First-principles data

Q: What does DFT-PBEsol give for BBaS3 in P1?
A: The bulk modulus is 28 GPa.

Task: estimate the DFT-PBEsol result for CdCl4K2 in C2/m.
Answer: bulk modulus 17 GPa

Q: What does DFT (LDA) give for Ge2O6Zr in P-31m?
A: The bulk modulus is 245 GPa.

Task: estimate the PET-OMAD-S (machine-learned potential) result for Sc2HfSnC in P4/mmm.
Answer: bulk modulus 115 GPa

Task: estimate the MACE-MPA-0 (machine-learned potential) result for AlBiCa2O6 in R3.
Answer: bulk modulus 115 GPa

Task: estimate the DFT (LDA) result for Br2I2Sn in C2/c.
Answer: bulk modulus 10 GPa

Task: estimate the hybrid DFT (HSE06) result for BaCu2P2 in P4/nmm.
Answer: bulk modulus 79 GPa

Task: estimate the MACE-MPA-0 (machine-learned potential) result for K2Na2O4Pb in C2/m.
Answer: bulk modulus 44 GPa

Task: estimate the PET-OMAD-S (machine-learned potential) result for CsGeH3 in R3m.
Answer: bulk modulus 10 GPa

Q: What does HSEsol give for Al2Ga2O8Ti in C2/m?
A: The bulk modulus is 192 GPa.

Task: estimate the DFT-PBEsol result for AgHfSn in P63mc.
Answer: bulk modulus 114 GPa

Q: What does DFT-PBEsol give for FH5Li6 in C2/m?
A: The bulk modulus is 42 GPa.

Q: What does DFT (r2SCAN) give for Ge3Pt4SiTi4 in P-43m?
A: The bulk modulus is 171 GPa.

Task: estimate the MACE-MPA-0 (machine-learned potential) result for NaTlS in P3m1.
Answer: bulk modulus 15 GPa

Task: estimate the DFT-PBEsol result for InLaSe2 in R3m.
Answer: bulk modulus 36 GPa

Q: What does MACE-MPA-0 (machine-learned potential) give for La2AlSi in Amm2?
A: The bulk modulus is 48 GPa.